With ωB97X-D3(BJ), we obtain for vapor-phase SiF₂ insertion into a bond of IrCl₃ producing Ir(SiClF₂)Cl₂ a Hirshfeld charge on the Ir in the product of 0.18 e and a Hirshfeld charge on the Si in the product of 0.41 e.